Calculated properties

With r²SCAN, we obtain for Pt4Au (space group R-3m, no. 166) an average interband ε₂ between 800 and 2500 nm of 55.
With r²SCAN, we obtain for V2WAl (space group P4/mmm, no. 123) an average interband ε₂ between 800 and 2500 nm of 37.
Calculations on MgRuZn4 (space group Immm, no. 71) with r²SCAN yield an average interband ε₂ between 800 and 2500 nm of 19.
Calculations on Mo2Rh5Pt (space group Amm2, no. 38) with r²SCAN yield an average interband ε₂ between 800 and 2500 nm of 56.
With r²SCAN, we obtain for Sr3Ga4Sn2 (space group C2/m, no. 12) an average interband ε₂ between 800 and 2500 nm of 12.
With r²SCAN, we obtain for TaPd12Ga3 (space group P4/mmm, no. 123) an average interband ε₂ between 800 and 2500 nm of 34.
Calculations on Ni4Zn (space group I4/m, no. 87) with r²SCAN yield an average interband ε₂ between 800 and 2500 nm of 47.
Calculations on LaSnS3 (space group Pnma, no. 62) with r²SCAN yield an average interband ε₂ between 800 and 2500 nm of 5.4.
With r²SCAN, we obtain for Pd4Cu2Au3 (space group C2/m, no. 12) an average interband ε₂ between 800 and 2500 nm of 36.
Calculations on Sc2MgPt4Ga (space group R-3m, no. 166) with r²SCAN yield an average interband ε₂ between 800 and 2500 nm of 42.
Calculations on RhAgZn2 (space group P4/mmm, no. 123) with r²SCAN yield an average interband ε₂ between 800 and 2500 nm of 30.
With r²SCAN, we obtain for LaMgRuIn3 (space group Pmma, no. 51) an average interband ε₂ between 800 and 2500 nm of 23.
Calculations on ZrAsS (space group Immm) with r²SCAN yield an average interband ε₂ between 800 and 2500 nm of 9.4.
With r²SCAN, we obtain for SrZrCu4Al2 (space group P-6m2) an average interband ε₂ between 800 and 2500 nm of 26.
With r²SCAN, we obtain for HfTiNi2Cu2Ga2 (space group P-4m2) an average interband ε₂ between 800 and 2500 nm of 31.
Calculations on ScPd4Ag3 (space group I4/mmm, no. 139) with r²SCAN yield an average interband ε₂ between 800 and 2500 nm of 40.
Calculations on Sc3TiAl4 (space group P4/mmm) with r²SCAN yield an average interband ε₂ between 800 and 2500 nm of 25.
Calculations on Sr5Cu2In (space group I4/mcm, no. 140) with r²SCAN yield an average interband ε₂ between 800 and 2500 nm of 29.
With r²SCAN, we obtain for MgPdAuZn (space group Pmmm, no. 47) an average interband ε₂ between 800 and 2500 nm of 17.
Calculations on La2RhAuC (space group P4/mmm) with r²SCAN yield an average interband ε₂ between 800 and 2500 nm of 21.
Calculations on Pr2Zn6Ge3 (space group P-62m, no. 189) with r²SCAN yield an average interband ε₂ between 800 and 2500 nm of 21.
With r²SCAN, we obtain for Sr2Pt2Ag (space group Immm, no. 71) an average interband ε₂ between 800 and 2500 nm of 15.
With r²SCAN, we obtain for Au7Sn (space group C2/m, no. 12) an average interband ε₂ between 800 and 2500 nm of 42.
Calculations on NiRhIr4 (space group P4/mmm, no. 123) with r²SCAN yield an average interband ε₂ between 800 and 2500 nm of 85.
Calculations on Cr5Rh (space group P4/mmm, no. 123) with r²SCAN yield an average interband ε₂ between 800 and 2500 nm of 26.
Calculations on SrMo2Si2C (space group P4/mmm) with r²SCAN yield an average interband ε₂ between 800 and 2500 nm of 22.
Calculations on Mg12Ga6Al (space group R-3) with r²SCAN yield an average interband ε₂ between 800 and 2500 nm of 94.
With r²SCAN, we obtain for Cu4InP10 (space group R3m, no. 160) an average interband ε₂ between 800 and 2500 nm of 4.0.
Calculations on Sr2In3Ga (space group Cm, no. 8) with r²SCAN yield an average interband ε₂ between 800 and 2500 nm of 28.
With r²SCAN, we obtain for Sc4O3N (space group Pm-3m) an average interband ε₂ between 800 and 2500 nm of 6.4.
Calculations on Sr2Zn4InSi3 (space group P-4m2, no. 115) with r²SCAN yield an average interband ε₂ between 800 and 2500 nm of 15.
Calculations on Cu5Au (space group Cm, no. 8) with r²SCAN yield an average interband ε₂ between 800 and 2500 nm of 20.